CH3CH2C(C)O(a) → CH3CHC(C)O(a) + H(a) on the Ru(10-15) facet
functional: r2SCAN+rVV10//rev-vdW-DF2
remark: not checked against measurements
reaction energy E_rxn, non-interacting separate adsorbates: -0.40 eV

Mo(110) (clean surface), reaction AlMe3 → C3H8Al* + H* (by C-H scission; AlMe3 = trimethylaluminium), surface cell area 1.12 nm²
functional: RPBE//r2SCAN+rVV10
remark: not checked against measurements
reaction energy before product desorption, relative to the separated reactants, with the surface annealed: -1.46 eV

amorphous Al2O3 with 7.2 × 10¹⁴ F atoms/cm², reaction HfCl4 → HfCl3* + Cl*, surface cell area 1.11 nm²
functional: rev-vdW-DF2//r2SCAN+rVV10
remark: not checked against measurements; one patch of a glass that a learned potential made; the slab has a lower form
energy change of reaction from isolated reactants to adsorbed products: -1.45 eV

reaction CO* → C* + O* on Ru/Si-terminated CsCl-type RuSi(110)
functional: optB88-vdW//rev-vdW-DF2
remark: not checked against measurements
reaction energy E_rxn, non-interacting separate adsorbates: 0.95 eV

elementary step COH* + * → CO* + H* on Al3Ti(110) with Al termination
functional: RPBE//rev-vdW-DF2
remark: not checked against measurements
reaction energy E_rxn, non-interacting separate adsorbates: -0.80 eV

dissociation of adsorbed Si3H8 into adsorbed SiH3SiHSiH3 and an adsorbed H atom on Ni-terminated δ-Ni2Si(100) (axes b < a < c)
functional: r2SCAN+rVV10//rev-vdW-DF2
remark: not checked against measurements; an adsorbate has partly split; a bond is so stretched that an adsorbate may be little more than its pieces
reaction energy E_rxn, non-interacting separate adsorbates: -0.99 eV

otherwise H-passivated 4H-SiC(000-1) surface with bilayer-high steps, reaction H(g) + NH2* → NH* + H2(g) (abstraction by a radical) at a surface Si atom at a step's edge, neighbouring Si atom carrying H, lateral cell area 2.62 nm²
functional: RPBE//r2SCAN+rVV10
remark: not checked against measurements
net reaction energy including product desorption, from separated reactants to separated products: 0.03 eV

step in which adsorbed MoI4 and adsorbed SiI3 react to give adsorbed MoI3 and adsorbed SiI4 on Si-terminated tetragonal MoSi2(112)
functional: optB88-vdW//rev-vdW-DF2
remark: this method puts whole depositions too far uphill; an adsorbate has partly split
reaction energy E_rxn, non-interacting separate adsorbates: -1.32 eV

amorphous SiO2 with 4.1 OH per nm², reaction O-H* + MoO2Br2 → O-MoOBr2(OH)*, 1.45 nm² cell
functional: ωB97M-V//r2SCAN+rVV10
remark: not checked against measurements; one patch of a glass that a learned potential made; the slab has a lower form
energy change of reaction from isolated reactants to adsorbed products: -0.15 eV

Cu(111) (clean surface), reaction PhPO3H2 → C6H6O3P* + H* (by C-H scission; PhPO3H2 = phenylphosphonic acid), surface cell area 0.88 nm²
functional: rev-vdW-DF2//r2SCAN+rVV10
remark: not checked against measurements
energy change of reaction from isolated reactants to adsorbed products: 0.03 eV

splitting of surface-bound OH into adsorbed hydrogen and oxygen atoms on Al/Ir-terminated IrAl(110)
functional: RPBE//rev-vdW-DF2
remark: not checked against measurements
reaction energy E_rxn, non-interacting separate adsorbates: -0.36 eV

surface reaction CH3F(ads) → CH3(ads) + F(ads) on C49-TiSi2(021) with Si termination (lattice parameters a < c < b)
functional: r2SCAN+rVV10//rev-vdW-DF2
remark: not checked against measurements
reaction energy E_rxn, non-interacting separate adsorbates: -2.80 eV